Computed values

| Compound | System | Functional | Zr–O(leaving group) distance [Å] | Magnitude of the imaginary frequency ν‡ [cm-1] |
|---|---|---|---|---|
| fourth transition state in the aqueous cleavage of the Zr-O bond of ZrF3-OSi(OH)3 (a cluster model of a silicate of Zr) by HF2⁻ | 3 further explicit waters, etchant at 1 mol/L, a path on which the metal first binds the new group; at this point: Zr-O breaks | B3LYP-D4/C-PCM | 2.769 | 69 |